Simulation summary

HSE06 run on NaMn2HO2 (#36) finished: calculated band gap E_g = 3.60 eV
r²SCAN run on Ag3BO3-II (R-3c) finished: calculated band gap E_g = 0.87 eV